DFT results

6-atom Co nanocluster on β-Si3N4(10-10) whose surface holds 4.5 NH2 and 4.5 NH per nm², lowest form found, unreacted with the surface by r²SCAN+rVV10 (remark: this method missed its lab check; may include a change of the surface itself; an atom lies within the surface) → E_b/n relative to isolated adatoms (positive = attractive) 1.53 eV